{"formula": "Li6MgAl2", "sg": "R-3m, rhombohedral", "xc": "r2SCAN meta-GGA", "theoretical density [g cm⁻³]": 1.28, "signed distance to the hull of all other phases (positive above) [meV/atom]": 15, "E_coh per atom [eV/atom]": 2.15, "density of states at the Fermi energy [per eV per atom]": 0.29}
{"formula": "La7Ni16", "sg": "I-42m, tetragonal", "xc": "r2SCAN meta-GGA", "theoretical density [g cm⁻³]": 8.38, "signed distance to the hull of all other phases (positive above) [meV/atom]": -16, "E_coh per atom [eV/atom]": 4.70, "density of states at the Fermi energy [per eV per atom]": 0.56}
{"formula": "double perovskite NaLa2OsO6", "xc": "r2SCAN meta-GGA", "theoretical density [g cm⁻³]": 7.24, "signed distance to the hull of all other phases (positive above) [meV/atom]": -37, "E_coh per atom [eV/atom]": 6.06}
{"formula": "La6Ge3N2", "sg": "I4/mmm, tetragonal", "xc": "HSE06 hybrid DFT", "theoretical density [g cm⁻³]": 5.98, "signed distance to the hull of all other phases (positive above) [meV/atom]": 44}
{"formula": "pyrochlore LHO", "sg": "Fd-3m, cubic", "xc": "GGA-PBEsol", "theoretical density [g cm⁻³]": 8.08, "signed distance to the hull of all other phases (positive above) [meV/atom]": -59, "measured": "density = 7.84 g/cm³ (pyrochlore)"}
{"formula": "NdRh2Pd4InB", "sg": "P4mm", "xc": "r2SCAN meta-GGA", "theoretical density [g cm⁻³]": 10.58, "signed distance to the hull of all other phases (positive above) [meV/atom]": 13, "density of states at the Fermi energy [per eV per atom]": 0.36}
{"formula": "spinel LiTi2O4", "xc": "r2SCAN meta-GGA", "theoretical density [g cm⁻³]": 3.75, "signed distance to the hull of all other phases (positive above) [meV/atom]": -11, "E_coh per atom [eV/atom]": 6.29, "density of states at the Fermi energy [per eV per atom]": 0.28}
{"formula": "spinel cadmium dichromium tetraoxide", "sg": "Fd-3m, cubic", "xc": "r2SCAN+U", "theoretical density [g cm⁻³]": 5.81, "signed distance to the hull of all other phases (positive above) [meV/atom]": -42, "measured": "density = 5790 kg/m³"}
{"formula": "YHfNi", "sg": "Cmcm, orthorhombic", "xc": "r2SCAN+rVV10", "theoretical density [g cm⁻³]": 8.32, "signed distance to the hull of all other phases (positive above) [meV/atom]": 113, "E_coh per atom [eV/atom]": 5.53, "density of states at the Fermi energy [per eV per atom]": 0.66}
{"formula": "Sc5Zn2Sb", "sg": "Cmcm, orthorhombic", "xc": "r2SCAN meta-GGA", "theoretical density [g cm⁻³]": 4.59, "signed distance to the hull of all other phases (positive above) [meV/atom]": 54, "E_coh per atom [eV/atom]": 3.70, "density of states at the Fermi energy [per eV per atom]": 0.73}
{"formula": "Lu4MgGe4", "sg": "Pnma, orthorhombic", "xc": "r2SCAN meta-GGA", "theoretical density [g cm⁻³]": 8.90, "signed distance to the hull of all other phases (positive above) [meV/atom]": -3, "E_coh per atom [eV/atom]": 4.67, "density of states at the Fermi energy [per eV per atom]": 0.46}
{"formula": "stannite CuZn2GaS4", "xc": "r2SCAN meta-GGA", "theoretical density [g cm⁻³]": 4.27, "signed distance to the hull of all other phases (positive above) [meV/atom]": 3, "E_coh per atom [eV/atom]": 3.53}